the reaction NHN* → NH* + N* on Rh(111) / RPBE//rev-vdW-DF2 / activation energy from the adsorbed reactant: 1.20 eV
the reaction CH3OH* → CH2OH* + H* on Ru(10-15) precovered with 1.8 PhEt per nm², 1.69 nm² cell, PhEt: ethylbenzene / optB88-vdW//rev-vdW-DF2 (remark: the same calculation in rev-vdW-DF2 missed its lab check on clean surfaces' barriers) / activation energy from the adsorbed reactant: 0.60 eV / Ea,rev (from separately adsorbed products): 0.85 eV
MoF_ads → Mo_ads + F_ads on the (321) surface of molybdenum / r2SCAN+rVV10//rev-vdW-DF2 (remark: the same calculation in rev-vdW-DF2 missed its lab check) / activation energy from the adsorbed reactant: 0.30 eV
BNB(ads) → BN(ads) + B(ads) on the Ir(111) surface / optB88-vdW//rev-vdW-DF2 (remark: the same calculation in rev-vdW-DF2 missed its lab check) / activation energy from the adsorbed reactant: 1.62 eV